{"formula": "gaseous GaH2(OH)", "case": "name: dihydrido(hydroxo)gallium", "xc": "binary-encounter-Bethe (BEB) theory on G0W0 levels//ωB97X-D3(BJ)", "remark": "not checked against measurements", "electron-impact total ionization cross section (TICS) at 100 eV [Å²]": 5.87, "electron-impact total ionization cross section (TICS) at 200 eV [Å²]": 5.02, "electron-impact total ionization cross section (TICS) at 500 eV [Å²]": 3.26, "electron-impact total ionization cross section (TICS) at 1000 eV [Å²]": 2.10}